Simulation summary

## elementary step CH3OH* → CH3O* + H* on EtCp-covered Ru(0001) (1.3 EtCp nm⁻²), surface cell area 1.59 nm²
RPBE//rev-vdW-DF2 results
Ea from the adsorbed reactant: 0.86 eV
activation energy of the reverse reaction from the separately adsorbed products: 0.91 eV

## amorphous phase of In-Ga-Zn-O with 10:1:1 cation stoichiometry, O atom (bonded to 4 In; 3.06 Å from the defect) at interstitial H (charge -1; as a hydroxyl; nearest metals Ga at 2.4 Å, In at 2.8 Å, In at 3.0 Å, In at 3.1 Å and In at 3.1 Å)
HSE06 on r2SCAN geometries results
remark: such values missed their lab check; a learned potential made the glass; metals trap two of the electrons, and in HSE06 such forms are almost never as stable as charge +1; includes a lasting rearrangement of the glass
C_Q(¹⁷O): 3.54 MHz

## amorphous SiO2 with an OH coverage of 4.1 nm⁻², etch step (*O)SiF3 + H2O(g) → *OH + SiF3(OH)(g) (H2O breaking the last Si-O back bond; once the site has reacted with 1 HF), initial bond lengths at one Si site: Si–F 1.56, 1.57, 1.57 Å, Si–O 1.59 Å, cell area 1.45 nm²
rev-vdW-DF2//r2SCAN+rVV10 results
remark: r2SCAN+rVV10 missed its lab check on barriers; a higher saddle may lie on the way; one patch of a glass that a learned potential made; one site of one small amorphous model; the surface is metastable, as it has a lower form
activation energy from the adsorbed state: 1.15 eV
apparent activation barrier relative to the separated reactants: 0.39 eV
transition-state energy relative to the adsorbed products: 1.03 eV

## AlN(10-10) surface with every topmost Al capped by one NH2 and every topmost N by one H, surface N atom (bonded to 3 Al, and to Al of the adsorbate; 1.7 Å below the adsorbate-free surface's top heavy atom) beside the adsorbed product of the step N-H* + AlMe2Cl → N-AlMeCl* + CH4, θ = 1.08 nm⁻²
r2SCAN ΔSCF on r2SCAN+rVV10 geometries results
remark: its lab check passed, but had no case like this; the product may have lower forms
N 1s XPS peak position on a binding-energy scale zeroed at the adsorbate-free surface's vacuum level and calibrated with one measured line: 401.07 eV
N 1s CLS relative to the substrate component: 0.20 eV
initial-state part of BE(N 1s) − BE(substrate N 1s): 0.12 eV
relaxation contribution to the N 1s chemical shift with respect to the substrate peak: 0.08 eV